Calculated properties

crystal; space group; case; method; remark; result; experiment
Nb₃Ni₂; I4/mmm, No. 139; neutral Ni antisite on the Nb site (14-fold site), 25-atom cell; MVS; -; DOS near EF (about ±0.4 eV) 0.970 states/eV per atom; -
AgLaY₄; P4/mmm, No. 123; -; MACE-MPA-0 (machine-learned potential); -; lowest zone-center optical phonon frequency (negative if imaginary) 47.27 cm⁻¹; -
AlC₃Ta₄; P6₃/mmc, No. 194; -; rSCAN; -; DOS near EF (about ±0.4 eV) 0.304 states/eV per atom; -
IrSiSr; P4/nmm, No. 129; -; DFT-r2SCAN; -; DOS near EF (about ±0.2 eV) 0.463 states/eV per atom; -
O₃SiSr(010) surface; Pna2₁, No. 33; 5.6 Å film; optB86b-vdW; -; calculated direct band gap 3.346 eV; -
As₂S₃; C2, No. 5; -; HSE06+D3(BJ); -; calculated band-gap energy 1.17 eV; As2S3 (amorphous): optical gap = 2.32 eV (298 K, Tauc gap)
AgInTe₃Zn(010) surface; Cm, No. 8; 6.7 Å film; DFT-r2SCAN; -; calculated band-gap energy 1.26 eV; -
AgLa₂Ni₄P₃; P4̄m2, No. 115; neutral La antisite on the Ni site (site 1 of 3), 30-atom cell, from the pure elements; DFT-PBEsol; -; ΔEf 2.52 eV; -
NbNiRh; Amm2, No. 38; Ti atom occupying a Nb lattice site (next to 2 Nb, 4 Ni and 6 Rh), 8.33% Ti; DFT-PBEsol; -; DOS near EF (about ±0.4 eV) 0.710 states/eV per atom; -
α-As; -; sheet, 4 layers; GAM; doubtful; work function Φ 4.15 eV; As (R-3m): work function = 4.79 eV (photoelectric)
Cs2InBiI6; R-3; (10-10) surface, 7.7 Å film; DFT-PBEsol; -; calculated band-gap energy 1.41 eV; -
B₂La₂N₂NiRh; P4̄m2, No. 115; neutral Ni vacancy, 32-atom cell; PBEsol+DMFT; -; "maximum PM-phase persistent d-shell moment 0.031 μ_B; largest instantaneous d-shell magnetic moment 1.218 μ_B"; -
I₉NiPt₂; P321, No. 150; -; DFT-PBEsol; -; V/N 31.3 Å3/atom; -
SrAg3Al2; Cmcm; neutral N interstitial, 24-atom cell; SCAN+rVV10; -; DOS near EF (about ±0.4 eV) 0.327 states/eV per atom; -
Bi₆STe₇; Cm, No. 8; -; rev-vdW-DF2; doubtful; energy of mixing ΔE_mix (reference states: Bi₃Te₄ and Bi₃S₄, both in space group R3̄m) 15.88 meV atom⁻¹; -
Ga6AlSb7; Cm; Ge substituting for Ga (site 2 of 6), 1 in 18; DFT-r2SCAN; doubtful; ΔE_sub 1.17 eV; -
Fe₃PdPt₂(001) surface; P2/m, No. 10; 6.5 Å film; DFT-r2SCAN; doubtful: it includes the strain energy of another functional's geometry; surface energy σ 1.81 J m⁻²; -
Cl₁₇PW₆; Imm2, No. 44; neutral Cl self-interstitial, 24-atom cell; MS0; -; "net spin magnetization integrated over the cell 1 μ_B; highest spin magnetic moment among all atomic sites 0.849 μ_B"; -
L21 AlCu₂Mn; -; Si atom occupying an Al lattice site, 25% Si; HSE12s; -; "net spin magnetization integrated over the cell 17.7 μ_B; highest spin magnetic moment among all atomic sites 4.494 μ_B"; -
VMo; Pm-3m; Hf substituting for V, 1 in 16; MACE-MPA-0 (machine-learned potential); -; ΔE_sub 0.92 eV; -
monoclinic F₆KRb₂Y; -; neutral F vacancy (site 2 of 3), 40-atom cell, from the pure elements; DFT-HSE06; -; ΔEf 6.56 eV; -
AsB₆P₃Sb₂; Cm, No. 8; neutral As self-interstitial, 36-atom cell, from the pure elements; vdW-DF2; doubtful: it includes the strain energy of another functional's geometry; ΔEf 8.01 eV; -
P₄Ti; Cmmm, No. 65; -; DFT-PBEsol; -; formation energy -0.43 eV/atom; -
AlAu₄Mg₂Sr; R3̄m, No. 166; neutral Mg vacancy, 32-atom cell; DFT-PBEsol; -; DOS near EF (about ±0.4 eV) 0.358 states/eV per atom; -
BaIrPtS6; P312; -; DFT (LDA); doubtful: it includes the strain energy of another functional's geometry; formation energy -0.71 eV/atom; -
CuGe₂La₂Ni(112̄0) surface; P6̄m2, No. 187; 4.2 Å film; DFT-r2SCAN; -; work function Φ 3.69 eV; -
Al₅W; P6₃22, No. 182; Cr atom occupying a W lattice site, 1 in 6; DFT-r2SCAN; -; DOS near EF (about ±0.4 eV) 0.191 states/eV per atom; -
CoCu₅Sn₆(112̄0) surface; R3̄, No. 148; 10.6 Å film; HSE03; -; calculated band-gap energy 0.00 eV; -
IrLaPSi; P4/nmm, No. 129; -; DFT-r2SCAN; -; "cell parameter a 4.149 Å; c lattice constant 9.307 Å"; -
Bi₂O₇Pt₂ pyrochlore; -; Al atom occupying a Pt lattice site, 1 in 8; MS0; doubtful: it includes the strain energy of another functional's geometry; ΔE_sub -5.95 eV; -
AlMoV₄; P4/mmm, No. 123; Tl atom occupying an Al lattice site, 1 in 4; vdW-DF-C09; -; DOS near EF (about ±0.4 eV) 0.975 states/eV per atom; -
AgAl₄Au₃La₂; P4̄m2, No. 115; neutral La vacancy, 30-atom cell, from the pure elements; DFT-PBEsol; -; ΔEf 4.06 eV; -